Calculated properties

Q: What does DFT-r2SCAN give for the (110) CaAuAgIn surface (F$\bar{4}$3m, no. 216) (7.3 Å thick) (remark: doubtful)?
A: The electronic DOS in a window of about ±0.2 eV centered on the Fermi energy is 0.331 states/eV per atom.

Q: What does DFT-PBEsol give for the (101) surface of RuPt5Pd4 (P4/mmm) (10.8 Å film) (remark: doubtful)?
A: The electronic DOS in a window of about ±0.2 eV centered on the Fermi energy is 1.768 states/eV per atom.

Q: What does DFT (LDA) give for a film, in (100) orientation, of Pd$_{4}$Au$_{4}$Ag (≈8-Å-thick layer, indices in the ordered crystal's lattice basis)?
A: The electronic DOS in a window of about ±0.2 eV centered on the Fermi energy is 0.965 states/eV per atom.

Q: What does r2SCAN+SOC give for Ca$_{3}$Pd$_{2}$Ga$_{3}$Ge (P$\bar{6}$2m, no. 189) (remark: doubtful)?
A: The electronic DOS in a window of about ±0.2 eV centered on the Fermi energy is 0.340 states/eV per atom.